Interstitial O in wurtzite AlN (P63mc) (charge -2) was studied in hybrid DFT (HSE06), where its distance from O to Al (the 3 nearest Al) equals 1.79 Å, its stretching force constant between O and Al (the 3 nearest Al) equals 10.9 eV/Å², its distance from O to N (the 3 nearest N) equals 2.33 Å, its stretching force constant between O and N (the 3 nearest N) equals 9.1 eV/Å², its distance from O to N (the 4th to 6th nearest N) equals 2.40 Å and its stretching force constant between O and N (the 4th to 6th nearest N) equals 7.5 eV/Å².